Simulation summary

We ran PBEsol on HSE06 geometries on a nearest-neighbor Ge_Al–Be_Al pair in aluminum nitride (AlN) (charge +1, spin 1/2, about C1 symmetry, nucleus: N with 4 Al at 1.89 to 1.90 Å, 2.89 Å from the atom with the most spin) and found that its isotropic part of the nitrogen-14 hyperfine tensor is 2.39 MHz, its dipolar hyperfine coupling T of ¹⁴N (A∥ = A_iso + 2T) is 3.16 MHz, its ¹⁴N nuclear quadrupole coupling constant is 0.34 MHz and its Voronoi atomic spin population ρ is 0.059 electrons.